{"compound": "Ga₂S₂Se₃", "space_group": "Cm", "method": "LC-ωPBE", "remark": "doubtful: it includes the strain energy of another functional's geometry", "formation energy referenced to the I4/m phases of Ga₂Se₅ and Ga₂S₅ [meV per atom]": -74.08}